DFT results

Q: What does DFT (PBEsol) give for Nb2FePtSn2 [I-42d]?
A: The minimum optical phonon frequency ω_min at the Γ point (imaginary modes negative) is 96.46 cm⁻¹.